First-principles data

crystal & space group & case & functional & remark & result \\
\hline
In3SbTe2 & Immm, orthorhombic & at 0.5 GPa & SevenNet-0 (machine-learned potential) & without LO-TO splitting & top optical phonon 91 cm-1 \\
SrMg2Cu2 & Fmmm, orthorhombic & - & HSE06 & - & computed band gap 0.00 eV \\
HfPSe & Immm, orthorhombic & - & PBEsol & - & density of states within about 0.2 eV of the Fermi level 0.139 states/eV per atom; shear modulus (Hill average) 83.30 GPa; Young's modulus (Hill average) 203.8 GPa; Poisson's ratio (Hill average) 0.223; longitudinal speed of sound in a polycrystal 5.168 km/s; transverse speed of sound in a polycrystal 3.085 km/s \\
Ba3Ca & P4/mmm, tetragonal & - & r2SCAN & doubtful & resistivity from phonons at 300 K (in the basal plane) 111.1 μΩ cm; resistivity from phonons at 300 K (along c) 125.2 μΩ cm; electron-phonon coupling constant λ 0.406; electrons' mean free path at 300 K 3.700 nm \\
NiPTe & P3m1, trigonal & - & RPA@r2SCAN & - & energy of formation -0.06 eV/atom \\
Ta2VMo3 & P4/mmm & on the lattice of Ta2NbMo3 & r2SCAN & - & resistivity from phonons at 300 K (in the basal plane) 7.549 μΩ cm; resistivity from phonons at 300 K (along c) 9.482 μΩ cm; electron-phonon coupling constant λ 0.400; electrons' mean free path at 300 K 9.846 nm \\
HgZnSe2 & I-42d, tetragonal & at 4.5 GPa & HSE06 & - & lattice constant a 5.821 Å; lattice constant c 11.49 Å; density 7.230 g/cm³; mean distance to the nearest neighbour 2.465 Å; mean distance from the Se site to its 4 nearest neighbours 2.514 Å \\
RbNaZn2P2 & P-3m1, trigonal & - & PBEsol & - & hole mass (harmonic mean over directions) 0.193 m_e; shear modulus (Hill average) 29.35 GPa; Young's modulus (Hill average) 71.60 GPa; elastic constant C11 132.4 GPa; elastic constant C12 38.78 GPa \\
ZrPtS3Se & Cm & - & r2SCAN+rVV10 & doubtful & hole mass (harmonic mean over directions) 0.493 m_e \\
β1-Ni3Si & - & -1% axial strain in the [110] direction & PET-OMAD-S (machine-learned potential) & without LO-TO splitting & top optical phonon 344 cm-1 \\
Cs3NaS & Pm-3m & - & PBEsol & - & lowest optical phonon at the zone centre (negative if imaginary) 19.20 cm⁻¹; birefringence (extraordinary less ordinary index) 0.000 \\
MgZn2SbAs & C2/m, monoclinic & - & SevenNet-0 (machine-learned potential) & - & energy of formation -0.21 eV/atom \\
YLaAgCu & F-43m, cubic & - & HSE06 & - & density of states within about 0.2 eV of the Fermi level 0.538 states/eV per atom \\
Sc2MnNi2Sn & P-3m1, trigonal & - & AM05 & - & density of states within about 0.2 eV of the Fermi level 1.022 states/eV per atom; spin polarisation near the Fermi level -41.92 %; largest spin moment on one atom 3.397 μB \\
K2CaCdBi2 & P-4m2, tetragonal & - & PET-MAD-S 1.6 (machine-learned potential) & - & volume 36.5 Å³/atom \\
InAl5As3P3 & P3m1 & - & PET-OMAD-S (machine-learned potential) & - & elastic constant C44 30.77 GPa; Poisson's ratio (Hill average) 0.288; Vickers hardness (empirical estimate) 5.339 GPa; longitudinal speed of sound in a polycrystal 5.821 km/s; transverse speed of sound in a polycrystal 3.177 km/s; elastic Debye temperature 374.1 K \\